DFT results

r²SCAN+rVV10 run on YbAgSb (space group Pnma) finished: total magnetic moment per atom = 0.00 μB per atom
r²SCAN run on Na3Fe4As2P2 (space group I4/mmm) finished: total magnetic moment per atom = 0.00 μB per atom
r²SCAN+rVV10 run on HfTi2N3I3 (space group Pmmn) finished: total magnetic moment per atom = 0.00 μB per atom
r²SCAN run on beta1-K2ThF6 finished: total magnetic moment per atom = 0.00 μB per atom
r²SCAN run on Nb4Ni3Os9 (space group P4/mmm) finished: total magnetic moment per atom = 0.00 μB per atom
r²SCAN run on ScRu2Si2 (space group Pbcm) finished: total magnetic moment per atom = 0.00 μB per atom
r²SCAN run on RuTe2 (space group Pa-3) finished: total magnetic moment per atom = 0.00 μB per atom
r²SCAN run on GdCr3Si2 (space group P6/mmm) finished: total magnetic moment per atom = 0.00 μB per atom
r²SCAN run on Li3Ru (space group Cmcm) (remark: the magnetic order is undecided) finished: total magnetic moment per atom = 0.34 μB per atom
GGA-PBE run on double perovskite Ba2ScNbO6 (space group Fm-3m) finished: total magnetic moment per atom = 0.00 μB per atom
r²SCANh run on RaAlSiH (space group P63mc) finished: total magnetic moment per atom = 0.00 μB per atom
r²SCAN run on Sr4LaRh12 (space group I-4m2) finished: total magnetic moment per atom = 0.12 μB per atom
r²SCAN+U run on CaMnTc2O6 (space group Pmc21) finished: total magnetic moment per atom = 0.00 μB per atom
r²SCAN run on MnPt6Cu (space group Fm-3m) finished: total magnetic moment per atom = 0.00 μB per atom
r²SCAN run on Mn7Ge3 (space group I4/mmm) finished: total magnetic moment per atom = 0.00 μB per atom
r²SCAN+U run on Ra11VO13 (space group P4/mmm) finished: total magnetic moment per atom = 0.00 μB per atom